Al7 Ni1 Rh2 Ru4 (#12); PET-OMat-S (machine-learned potential); formation energy from the elements -0.82 eV per atom
Al1 Cl4 Cs2 F4 Sc1 (#139); DSH; theoretical minimum vertical band gap 8.712 eV
Ag1 Ge1 In1 S4 (#82); HSE06; lattice parameter along the a axis 5.937 Å; cell length c 9.968 Å; density 4.004 g/cm3; ⟨d$_{NN}$⟩ 2.304 Å
S3 Sc4 (#65), shear strain of +2.25% between the [010] and [100] directions; r²SCAN; N(E) within ~0.2 eV of E$_F$ 0.488 states/eV per atom; elastic strain energy 1.253 meV/atom; shearing stress 0.933 GPa
C6 Cr1 Ge3 Ta2 (#156), with the lattice vectors of Ta$_2$TiGe$_3$C$_6$; PBEsol; net spin moment 0.13 μ_B/atom
O6 Pd1 Y2 Zn1 (#148); PBEsol; V/N 11.6 Å³ per atom
gamma-zirconium monohydride (#131), biaxially strained by +0.8% in the (001) plane; PBEsol; elastic strain energy 0.401 meV/atom; mean in-plane stress (negative in compression) 1.077 GPa
GeSi10C5 (P3m1), at 8 GPa; GFN1-xTB (tight binding); V/N 13.0 Å³ per atom